r²SCAN+rVV10 run on Si(111), with one H on each top Si atom, etch step (*Si)3Si• + HCl(g) → (*Si)3SiCl + H(g) (the dangling bond taking Cl from HCl), 1.15 nm² cell (remark: not checked against measurements) finished: binding energy of the reactant to the surface (negative if bound) = -0.20 eV, relative energy of the separated products (separated reactants = 0) = 0.28 eV, ΔE_rxn from isolated reactants to adsorbed products (before desorption) = 0.26 eV, E_des of the gaseous product = 0.02 eV